With DFT (PBEsol), we obtain for the (110) surface of TiNbWAl [F-43m] (11.2 Å film) a density of states within about 0.2 eV of the Fermi energy of 0.709 states/eV per atom. Calculations on the (110) surface of cubic MgPtNiAl intermetallic [F-43m] (12.8 Å thick film) with DFT (PBEsol) yield a density of states within about 0.2 eV of the Fermi energy of 0.512 states/eV per atom. With r2SCAN meta-GGA, we obtain for the (10-10) surface of trigonal La2PdAl6 intermetallic [P-3m1] (10.5 Å thick film) a density of states within about 0.2 eV of the Fermi energy of 0.436 states/eV per atom. Calculations on the (001) surface of Ti5NbAl6 [Immm] (11.9 Å film) with HSE06 hybrid DFT yield a density of states within about 0.2 eV of the Fermi energy of 0.513 states/eV per atom. With rMGGAC, we obtain for the (110) surface of rock-salt InAs [Fm-3m] (12.0 Å film) (remark: doubtful: the run may have ended in a false, metastable or unconverged electronic or spin state) a density of states within about 0.2 eV of the Fermi energy of 0.371 states/eV per atom. With HSEsol, we obtain for LaGa3Al [I4mm] a density of states within about 0.2 eV of the Fermi energy of 0.299 states/eV per atom. Calculations on Mg4IrPtIn2 [P-6m2] with DFT (PBEsol) yield a density of states within about 0.2 eV of the Fermi energy of 0.500 states/eV per atom, a G_Hill of 30.19 GPa, a modulus of elasticity (Hill average) of 81.64 GPa, a C11 of 157.9 GPa, a C12 of 107.0 GPa and a C13 of 42.19 GPa. Calculations on the monoclinic La6GeTe5 (010) surface [C2/m] (13.5 Å thick film) with HSE06 hybrid DFT yield a density of states within about 0.2 eV of the Fermi energy of 0.522 states/eV per atom. Calculations on rhombohedral CoCuAl3 intermetallic [R3m] with HSE06 hybrid DFT yield a density of states within about 0.2 eV of the Fermi energy of 0.261 states/eV per atom, a spin polarization near EF of -9.58 % and a largest on-site spin moment of 1.867 μB. Calculations on a (10-10)-oriented slab of Ca2Au6Sb (calcium gold antimonide) (~11 Å thick, indexed on the ordered crystal's axes, outermost Au replaced by Ag) with r2SCAN meta-GGA yield a density of states within about 0.2 eV of the Fermi energy of 0.359 states/eV per atom. Calculations on the (100) surface of monoclinic Ba5Mg intermetallic [C2/m] (13.6 Å thick film) with HSE06 hybrid DFT yield a density of states within about 0.2 eV of the Fermi energy of 1.425 states/eV per atom. Calculations on a (10-10)-oriented slab of PtAg5 intermetallic (~13 Å thick ({11-20} of the parent hexagonal lattice), outermost Ag replaced by Hg) with BLYP yield a density of states within about 0.2 eV of the Fermi energy of 0.278 states/eV per atom.